Calculated properties

Crystal; Space group; System; Method; Remark; Result
Rh dissolved interstitially in a-SiCN:H with 21% H; -; total charge 0, sample mean over the set of cells; DD-PBE0 on r2SCAN geometries; "not checked against measurements; the glass is a bond-switching model; the guest binds to a flaw of the glass in some cells; a saddle is unconfirmed"; barrier to diffuse 10 Å from its lowest-energy site 2.71 eV
Ge-H bond cleavage in GeH2(SiH3)-H (SiGe cluster model) by aqueous NH2O⁻; -; extra explicit waters: 3, etchant: 1 M, mechanism: associative; DLPNO-CCSD(T)/CBS//B3LYP-D4 plus ωB97M-V/SMD solvation; "this method missed its lab check; the change with temperature is unreliable; ωB97M-V's barriers for Ge and SiGe are far above those from measured etch rates"; log10(k_Eyring/s⁻¹) per bond at 80 °C with 1 mol/L etchant -8.8
Si–O bond-breaking reaction between H2O and the organosilicate low-k model compound Si(CH3)(OH)2-OSiH3 in the aqueous phase; -; with 1 more explicit water, in pure H2O, direct path bypassing any adduct; ωB97M-V/C-PCM//B3LYP-D4; this method missed its lab check; "relative Gibbs energy of the pre-reactive complex (25 °C, separated reactants as zero) 13.9 kJ/mol; activation free energy with respect to the isolated reactants at 25 °C (Si–O scission with new Si–O bond formation and 2 H transfers) 131.1 kJ/mol; Gibbs free energy change from the separated reactants to the product complex at 25 °C 30.3 kJ/mol"
hydroxylated wurtzite ZnO(10-10) with 3.0 on-top OH, 3.0 μ-OH and 3.0 H2O per square nanometre; -; "Si atom (in Cl5Si2; bonded to 2 Cl and Si, and to O of the surface) of the adsorbed product of the step O-H* + Si2Cl6 → O-Si(SiCl3)Cl2* + HCl (SiCl3 = trichlorosilyl), surface coverage 0.75 nm⁻²"; PBEsol ΔSCF on r2SCAN+rVV10 geometries; "its lab check passed, but had no case like this; the product may have lower forms"; Si 2p3/2 BE (vs. E_vac of the adsorbate-free surface, one-point calibration to experiment) 106.83 eV
polar orthorhombic Hf0.5Zr0.5O2 doped with 3.12% Ca (cation-site basis) with both compensating (1.56%) and uncompensated (1.56%) vacancies on the O sites; -; cell and ions relaxed to zero stress, single Zr16Hf15CaO62 SQS cell, single-domain state, 1 along the long axis, 3 along P measured from the fluorite phase; DFT (PBEsol); not checked against measurements; "piezoelectric constant e33 -1.05 C/m²; piezoelectric constant e31 -0.94 C/m²; piezoelectric constant e32 -1.19 C/m²; piezoelectric constant e15 -0.01 C/m²; piezoelectric constant e24 0.84 C/m²"
Si(SiH3)2(OH)-H cluster (silicon model) with its Si-H bond oxidized by H2O2 and NH3 in aqueous solution; -; 3 more explicit waters, c(etchant) = 1 mol/L, etchant preassembled, oxidation in multiple steps; ωB97M-V/SMD//B3LYP-D4; this method missed its lab check; "ΔG‡(25 °C, largest rise from reactants or any earlier minimum) 99.9 kJ/mol; decadic logarithm of the Eyring–Polanyi rate per bond in s⁻¹ at 25 °C with the pre-formed etchant complex at 1 mol dm⁻³ -4.7"
Ru(C6H6)(chd)* → Ru(cyclo[CCHCHCHCHCH])(chd)* + H* on Ru(0001) with 7.5 CO/nm² preadsorbed; -; 1.59 nm² cell, chd: 1,3-cyclohexadiene; r2SCAN+rVV10//rev-vdW-DF2; the same calculation in rev-vdW-DF2 missed its lab check on clean surfaces' barriers; Ea from the adsorbed reactant 1.15 eV
IGZO; #10; nitrogen-vacancy pair (N_O–v_Zn), ordered cations, on the O site with 3 In + 1 Zn neighbours (mean 2.12 Å), after electron capture on the O site with 2 Ga + 2 Zn neighbours (mean 1.99 Å), spin 0 μB at +3 and 1 μB at +2; DD-r2SCAN; "it has rearranged away from the named sites; the same atoms are lower as another defect; an unsure charge correction"; "offset ΔQ of the potential energy curve minima for charge states +3 and +2 5.24 amu^½ Å; maximum ionic displacement between the +3 and +2 charge states 0.41 Å"
H-Si(110) surface with each top Si atom singly terminated; -; "etch step (*Si)Si(OH)3 + H2O(g) → *SiH + Si(OH)4(g) (H2O breaking the last Si-Si back bond; once the site has reacted with 2 H2O), in-plane cell area of 1.25 nm²"; HSE06-D3(BJ)//r2SCAN+rVV10; r2SCAN+rVV10 missed its lab check on barriers; "forward barrier from the adsorbed state 1.16 eV; energy of the transition state with respect to the infinitely separated reactants 0.69 eV"
a-Ga-Zn-O (cation ratio Ga:Zn = 2:1); -; "O atom (bonded to 1 Ga and 2 Zn; 2.79 Å from the defect) at an O vacancy holding one H (charge +1; as H on metal; the missing O was bonded to 2 Ga and 2 Zn; nearest metals Ga at 1.7 Å, Ga at 2.2 Å, Zn at 2.5 Å, Zn at 2.5 Å and Zn at 2.9 Å)"; DFT (r2SCAN); "not checked against measurements; a learned potential made the glass; without the cell's charged background, about 0.2 eV higher per unit of positive charge; with the core hole its sign may differ"; "O 1s binding energy shift in the initial-state approximation, relative to the O mean in the pristine film -0.05 eV; defect-induced initial-state shift in the O 1s binding energy of the same atom 0.28 eV"
W(001)/Hf0.5Zr0.5O2/W(001) heterostructure with Hf0.5Zr0.5O2 in the orthorhombic phase; -; "W atom (bonded to 1 O at 2.09 Å, 6 W at 2.50 to 3.14 Å and 1 La at 3.41 Å; bonded to the added La; in the electrode's outer plane that the polarization points towards) at La on Hf's site (2.4 Å into the orthorhombic Hf0.5Zr0.5O2 from the electrode's outer plane that the polarization points towards) in a stack"; r2SCAN ΔSCF; "atoms' shifts narrowly missed their lab check; one small model of the interface"; defect-induced shift in the W 4f binding energy of the same atom -0.16 eV
clean C54 TiSi2(001) surface; -; "surface Si atom (bonded to 2 Si and 3 Ti, and to C of the adsorbate; level with the adsorbate-free surface's top heavy atom) beside intact adsorbed COS, surface coverage 0.64 nm⁻²"; PBEsol ΔSCF on r2SCAN+rVV10 geometries; "its lab check passed, but had no case like this; the thin slab distorts; the surface is metastable, as it has a lower form; partly dissociated, with a bond stretched by over 18%"; "Si 2p3/2 BE (vs. EF, one-point calibration to experiment) 99.54 eV; Si 2p3/2 binding energy shift relative to the substrate peak 0.38 eV"
monoclinic gallium oxide; -; calcium-iron pair (Ca_Ga–Fe_Ga), charge +1, spin 3/2, on the Ga site with 6 O at a mean 2.00 Å and the Ga site with 6 O at a mean 2.00 Å, about C1 symmetry, nucleus: Ca with 6 O at 2.14 to 2.35 Å, part of the defect, 3.13 Å from the atom with the most spin; r2SCAN on HSE06 geometries; "the ground state is unsure; the isotropic part lacks core polarization"; "A_iso(⁴³Ca) -2.10 MHz; anisotropic ⁴³Ca hyperfine constant b (A∥ = a + 2b) -0.59 MHz"
the reaction Hf(CH3O)(MeCp)2N* → Hf(MeCp)2N* + CH3O* on Hf/N-terminated HfN(100); -; -; harmonic transition-state theory on optB88-vdW//rev-vdW-DF2; the same calculation in rev-vdW-DF2 missed its lab check on barriers; "log10 kf(200 °C) in s⁻¹ 0.7; log10 kf(300 °C) in s⁻¹ 3.0; log10 kf(400 °C) in s⁻¹ 4.6"
H-Ge(110) surface with each top Ge atom singly terminated; -; etch step (*Ge)(*GeH)2Ge(OCH3) + H2O(g) → (*Ge)(*GeH)Ge(OCH3)(OH) + *GeH2 (H2O breaking the Ge-Ge chain bond), in-plane cell area of 1.36 nm²; HSE06-D3(BJ)//r2SCAN+rVV10; r2SCAN+rVV10 missed its lab check on barriers; "forward barrier from the adsorbed state 2.19 eV; energy of the transition state with respect to the infinitely separated reactants 1.94 eV; reverse barrier 0.89 eV; overall forward barrier (maximum energy rise between any two states in reaction order) 2.19 eV"
second transition state in the aqueous cleavage of the Ge-O bond of Ge(GeH3)(OH)2-OGeH3 (a cluster model of germanium's native oxide) by HF with H3O⁺; -; "3 further explicit waters, etchant at 1 mol/L, its parts already together, associative path; at this point: H transfer"; B3LYP-D4/C-PCM; -; "r(Ge–O_leaving) 2.215 Å; abs(ν_imag) 465 cm-1"
β-silicon nitride; -; hafnium-magnesium pair (Hf_Si–Mg_Si), charge state -2; DFT (r2SCAN); -; "N Bader charge (one atom, 1.2 Å from the defect center) -1.96 e; N Bader charge (one atom, 1.8 Å from the defect center) -2.28 e; average Bader charge of 2 N atoms 2.7 Å from the defect center -2.15 e; Si Bader charge (one atom, 2.8 Å from the defect center) 3.08 e; average Bader charge of 2 N atoms 2.9 Å from the defect center -2.29 e; average Bader charge of 2 Si atoms 3.2 Å from the defect center 3.09 e"
V_Si near the interface of HfO2 over SiO2 on Si(001); -; site coordinated to 4 Si in the Si layer, 4.4 Å below its upper (001) interface with SiO2 (interface 1); HISS; "one site in one model; a nearby site is lower; a lower state of another sort isn't counted; the defect moves or rebonds away from this site; the same calculation in HSE06 missed its lab check"; thermodynamic transition level ε(-1/-2) relative to the Si valence band maximum 1.39 eV
aluminum nitride; -; scandium-zirconium pair (Sc_Al–Zr_Al), charge state +1; DFT (r2SCAN); such values missed their lab check; "N 1s XPS binding energy shift from the pristine host (initial-state approximation, one atom 1.3 Å away from the defect center) 0.75 eV; N 1s XPS binding energy shift from the pristine host (initial-state approximation, one atom 2.0 Å away from the defect center) 0.62 eV; N 1s XPS binding energy shift from the pristine host (initial-state approximation, one atom 2.6 Å away from the defect center) 0.74 eV; N 1s XPS binding energy shift from the pristine host (initial-state approximation, one atom 2.7 Å away from the defect center) 0.74 eV; average change in nitrogen 1s binding energy from its perfect-crystal value for 2 atoms 3.1 Å from the defect center (initial-state approximation) 0.11 eV; N 1s XPS binding energy shift from the pristine host (initial-state approximation, one atom 3.5 Å away from the defect center) 0.86 eV"
Rh(acac)3 adsorbed on Rh(211) precovered with 1.1 acac per nm²; -; 1.78 nm² cell, acac: acetylacetonate; r2SCAN+rVV10//rev-vdW-DF2; "the same calculation in rev-vdW-DF2 missed its lab check on clean surfaces; the slab's lower magnetic state isn't used"; "adsorbate binding energy (negative = attractive) -3.30 eV; E_ads − E_ads(clean surface), positive if weaker 0.19 eV"
amorphous-phase GeS2; -; one HCl molecule, most stable location in one simulation box, center-to-nearest-atom distance in undisturbed glass: 3.56 Å, shortest contact: H···S 2.33 Å; r2SCAN+rVV10; "not checked against measurements; a learned potential made the glass; for the intact gas, which may also react with the glass"; "ΔE_sol (free gas → dissolved state, negative if exothermic) -0.43 eV; zero-point vibrational energy (ZPVE) correction to the solution energy 0.03 eV"
bare (110)-oriented tantalum surface; -; ordered monolayer of the carboxylic acid C7H6O2 (R-COOH → RCOO* + ½ H2, R = phenyl), 2-molecule cell, 3.72 molecules/nm²; BEEF-vdW on rev-vdW-DF2 geometries; "this kind of calculation missed its lab check; such changes were mostly too negative; a carboxylate has bent over, and binds through its carbon too"; WF shift vs. uncoated substrate -1.19 eV
(0001)-oriented wurtzite Al0.67Sc0.33N between short-circuited titanium-terminated TiN(111) electrodes; -; 8 cation planes thick, ordered alloy with zigzag chains of the rarer cation, rock-salt TiN strained to fit the film, abrupt single-domain model, polarized from bottom to top, with one N vacancy in the layer of cation plane 6 from the bottom, one per 55 Å², neutral cell, planes counted from the interface that the polarization points away from; r2SCAN+rVV10; "not checked against measurements; the electrode is strained by up to 5.6%"; "Bader charge averaged over the cations in cation plane 7 2.22 e; Bader charge averaged over the cations in cation plane 8 1.69 e"
elementary step cyclo[CH2CH2CH2CHCH]_ads → cyclo[CH2CH2CHCHCH]_ads + H_ads at the Al-terminated NiAl(100) surface; -; -; harmonic transition-state theory on optB88-vdW//rev-vdW-DF2; the same calculation in rev-vdW-DF2 missed its lab check on barriers; "log10 kf(200 °C) in s⁻¹ 5.0; log10 kf(300 °C) in s⁻¹ 6.4; log10 kf(400 °C) in s⁻¹ 7.4; lg(k_rev/s⁻¹) at 300 °C, site-normalised, unit coverages 2.5; log10 of the reactive sticking coefficient at 300 °C 0.0"
non-crystalline In–Ga–Zn oxide with [In]:[Ga]:[Zn] = 1:1:4; -; "Zn atom (bonded to 5 O; 3.92 Å from the defect) at an O vacancy holding one H (charge +1; as H on metal; the missing O was bonded to 1 Ga and 2 Zn; nearest metals Ga at 1.8 Å, Zn at 2.1 Å, Zn at 2.8 Å, Zn at 3.2 Å and Zn at 3.3 Å)"; LAK on r2SCAN geometries; "such values missed their lab check; a learned potential made the glass"; C_Q(⁶⁷Zn) -28.6 MHz
reaction IrCl(CO)3* → IrCl(CO)2* + CO* on Si-terminated IrSi(011) (axes b < a < c) precovered with 10.2 H per nm²; -; A = 1.57 nm²; RPBE//rev-vdW-DF2; the layer rearranges into a higher form than its reference, and a lower one may exist; "Ea from the adsorbed reactant 0.00 eV; transition-state level on the energy profile, with the gas-phase reactant as zero -0.49 eV; ΔETS relative to the clean surface (gas-phase reference for both) 1.07 eV"
anatase TiO2 co-doped with 1 In on Ti and 1 F on O sites per 16 formula units; -; most favorable arrangement found, no external stress; DFT (PBEsol); "the same calculation in r2SCAN+rVV10 missed its lab check; these methods wrongly put other TiO2 phases below rutile"; ΔE_tot w.r.t. the rutile-type phase -39.1 meV per formula unit
interstitial hydrogen in amorphous SnO2; -; 156-atom model no. 5; HSE06 + transition-state theory with r2SCAN prefactors; "a learned potential made the glass; the activation energy is too high, to judge by measurements on In-Ga-Zn oxides"; "log₁₀ Dq (cm² s⁻¹), q = +1, at 100 °C -16.1; log₁₀ Dq (cm² s⁻¹), q = +1, at 200 °C -13.0; log₁₀ Dq (cm² s⁻¹), q = +1, at 300 °C -11.0; log₁₀ Dq (cm² s⁻¹), q = +1, at 400 °C -9.6"
Sb on Si's site near the interface of SiO2 on Si(001) (model 3); -; 1.2 Å into the amorphous SiO2 from interface 2, at a site bonded to 4 O; hybrid DFT (HSE06); one site in one model; "net spin moment of the cell at charge -1 0.00 μB; nearest-neighbour distance of the Sb atom (Sb–O), q = -1 1.961 Å; IAO charge on the antimony atom (q = -1) 1.52 e"
gaseous Zr(iPr)(OMe)3; -; name: isopropyltrimethoxozirconium; G0W0@ωB97X-D3(BJ)//ωB97X-D3(BJ); not checked against measurements; "ionization energy of occupied level 1, counted from the highest, degenerate levels grouped 8.1 eV; ionization energy of occupied level 2, counted from the highest, degenerate levels grouped 10.1 eV; ionization energy of occupied level 3, counted from the highest, degenerate levels grouped 10.5 eV; ionization energy of occupied level 4, counted from the highest, degenerate levels grouped 11.0 eV; ionization energy of occupied level 5, counted from the highest, degenerate levels grouped 11.6 eV; ionization energy of occupied level 6, counted from the highest, degenerate levels grouped 11.6 eV"
gaseous Co(acac)(CO); -; name: (acetylacetonato)(carbonyl)cobalt; binary-encounter-Bethe (BEB) theory on G0W0 levels//ωB97X-D3(BJ); not checked against measurements; "maximum of the total ionization cross section σ_ion(E) for electron collisions 23.0 Å²; electron ionization (EI) cross-section peak energy 88 eV"
amorphous SiO2 surface bearing 1.4 free OH groups per square nanometer; -; "etch step (*O)2Si(OH)2 + H2O(g) → (*O)Si(OH)3 + *OH (H2O breaking the Si-O back bond, with a neighbouring group of the surface as the proton's relay; once the site has reacted with 1 H2O), at the silicon atom originally bound to oxygen at 1.61, 1.62, 1.63 and 1.63 Å, with the 1.63 Å bond being cleaved, 1.45 nm² slab model"; HSE06-D3(BJ)//r2SCAN+rVV10 with a ωB97M-V cluster correction; "not checked against measurements; one patch of a glass that a learned potential made; one site of one small amorphous model; the surface is metastable, as it has a lower form"; "initial-state adsorption energy Ead (negative for binding) -0.57 eV; product energy relative to the separated reactants -0.16 eV"